We ran r2SCAN+rVV10 on a cubic boron nitride (110)/single-layer tin disulfide junction (remark: this method missed its lab check) and found that its static relative permittivity of the film normal to the interface is 7.13.
When a cubic lanthanum aluminate (110) (distorted by relaxation)/graphene junction is calculated with r2SCAN+rVV10 (remark: this method missed its lab check), the static relative permittivity of the film normal to the interface is 29.8.
When a cubic lanthanum aluminate (110)/zirconium nitride (100) junction is calculated with r2SCAN+rVV10 (remark: carriers leaked into the film; this method missed its lab check), the static relative permittivity of the film normal to the interface is 29.7.
When a lanthanum oxyfluoride (100)/niobium(110) junction is calculated with r2SCAN+rVV10 (remark: this method missed its lab check), the static relative permittivity of the film normal to the interface is 15.0.
We ran r2SCAN+rVV10 on a disilicon dinitride oxide (110)/hafnium nitride (100) junction (remark: this method missed its lab check) and found that its static relative permittivity of the film normal to the interface is 5.93.
We ran r2SCAN+rVV10 on a lanthanum oxyfluoride (101)/α-W(110) junction (remark: this method missed its lab check) and found that its static relative permittivity of the film normal to the interface is 13.7.
We ran r2SCAN+rVV10 on Fm-3m SrF2(110) on I41/amd Mo2N(001) (remark: this method missed its lab check) and found that its static relative permittivity of the film normal to the interface is 6.41.
We ran r2SCAN+rVV10 on a magnesium aluminate (100)/rhodium(100) junction (remark: this method missed its lab check) and found that its static relative permittivity of the film normal to the interface is 7.97.
When a triclinic HZO(001)/niobium(100) junction is calculated with r2SCAN+rVV10 (remark: this method missed its lab check), the static relative permittivity of the film normal to the interface is 15.4.
We ran r2SCAN+rVV10 on a magnesium fluoride (110)/cubic tantalum nitride (100) junction (remark: this method missed its lab check) and found that its static relative permittivity of the film normal to the interface is 5.39.
When a lanthanum oxybromide (001)/tungsten carbide (10-10) junction is calculated with r2SCAN+rVV10 (remark: this method missed its lab check), the static relative permittivity of the film normal to the interface is 11.1.
When a cubic zirconia(110)/α-W(110) junction is calculated with r2SCAN+rVV10 (remark: it rests on a soft mode; this method missed its lab check), the static relative permittivity of the film normal to the interface is 37.4.
When an orthorhombic strontium zirconate (010)/aluminum(100) junction is calculated with r2SCAN+rVV10 (remark: carriers leaked into the film; it rests on a soft mode; this method missed its lab check), the static relative permittivity of the film normal to the interface is 34.6.
We ran r2SCAN+rVV10 on a rhombohedral gallium oxide (0001)/aluminum(111) junction (remark: this method missed its lab check) and found that its static relative permittivity of the film normal to the interface is 17.8.
When an yttrium oxyfluoride (0001)/cobalt disilicide (111) junction is calculated with r2SCAN+rVV10 (remark: this method missed its lab check), the static relative permittivity of the film normal to the interface is 11.3.
We ran r2SCAN+rVV10 on a calcium zirconate (100)/molybdenum(110) junction (remark: this method missed its lab check) and found that its static relative permittivity of the film normal to the interface is 27.9.